Calculated properties

Al substitution for Cu at the (112)[1-10] symmetric tilt GB in CuAl2 (θ phase), most favourable site, one antisite defect per 0.83 nm² | DFT-r2SCAN | minimum Al-Cu separation at the Al antisite: 2.41 Å | shortest Al-Al bond length at the antisite atom: 2.56 Å | Voronoi-partitioned volume per atom for the Al antisite atom: 15.1 Å³